Simulation summary

[r²SCAN] Ba₆Mg₇F₂₆ (Immm): electron Frohlich coupling = 4.78, electron polaron binding = 208 meV, electron polaron mass = 1.8 m_e, hole Frohlich coupling = 19.9, mean longitudinal polar phonon = 40 meV
[r²SCAN] Sm2Zn(SO4)2(TeO3)2 (P-1): highest phonon frequency = 1228 cm-1, highest longitudinal phonon frequency at gamma = 1228 cm-1, mean phonon frequency = 419 cm-1, Debye temperature of the mean phonon frequency = 805 K, widest phonon gap = 198 cm-1, zero point energy = 78.0 meV/atom
[r²SCAN+rVV10] In7AlP8 (F-43m), at 600 K: frequency below which heat is carried (50%) = 42 cm-1, frequency below which heat is carried (90%) = 78 cm-1
[HSE06 with spin–orbit coupling] YTa₃N₆ (P2₁/m), conduction electrons: Seebeck coefficient at 600 K (doping 1e+18 per cm³) = -550 μV/K, Seebeck coefficient at 600 K (doping 1e+19 per cm³) = -352 μV/K, Seebeck coefficient at 600 K (doping 1e+20 per cm³) = -165 μV/K, Seebeck coefficient at 600 K (doping 1e+21 per cm³) = -32 μV/K
[r²SCAN with spin–orbit coupling] MgTi2O2(PO4)2 (P21/c), electrons (remark: The electrons are so heavy that they may hop rather than move in bands, which the calculation assumes): Seebeck coefficient at 600 K (doping 1e+18 per cm³) = -767 μV/K, Seebeck coefficient at 600 K (doping 1e+19 per cm³) = -569 μV/K, Seebeck coefficient at 600 K (doping 1e+20 per cm³) = -371 μV/K, Seebeck coefficient at 600 K (doping 1e+21 per cm³) = -175 μV/K
[r²SCAN] dicalcium aluminate (Ca₂Al₂O₅) (Fmmm): highest polar longitudinal frequency = 905 cm-1
[r²SCAN] Hf₃Rh₂In₃ (P6̄2m): superconducting temperature at other mu star (0.10) = 0.10 K, superconducting temperature at other mu star (0.16) = 0.00 K
[HSE06 with spin–orbit coupling] Ga₂SnSe₄ (Cccm), conduction electrons: Seebeck coefficient at 900 K (doping 1e+18 per cm³) = -698 μV/K, Seebeck coefficient at 900 K (doping 1e+19 per cm³) = -500 μV/K, Seebeck coefficient at 900 K (doping 1e+20 per cm³) = -306 μV/K, Seebeck coefficient at 900 K (doping 1e+21 per cm³) = -132 μV/K
[r²SCAN with spin–orbit coupling] antifluorite Rb2O (Fm-3m), holes: Seebeck coefficient at 600 K (doping 1e+18 per cm³) = 902 μV/K, Seebeck coefficient at 600 K (doping 1e+19 per cm³) = 704 μV/K, Seebeck coefficient at 600 K (doping 1e+20 per cm³) = 506 μV/K, Seebeck coefficient at 600 K (doping 1e+21 per cm³) = 308 μV/K
[r²SCAN] SrWN₃ (C2/m): isochoric specific heat at 298 K = 0.296 J/(g K)
[HSE06 with spin–orbit coupling] Na2[B(OH)4]Cl (P4/nmm), holes: Seebeck coefficient at 600 K (doping 1e+18 per cm³) = 786 μV/K, Seebeck coefficient at 600 K (doping 1e+19 per cm³) = 588 μV/K, Seebeck coefficient at 600 K (doping 1e+20 per cm³) = 389 μV/K, Seebeck coefficient at 600 K (doping 1e+21 per cm³) = 191 μV/K
[r²SCAN+U and HSE06] h-indium manganite (P6₃cm) (remark: signs depend on the cell's orientation): piezoelectric stress coefficient (e15) = 0.14 C/m², piezoelectric stress coefficient (e31) = 0.13 C/m², piezoelectric stress coefficient (e33) = -0.57 C/m²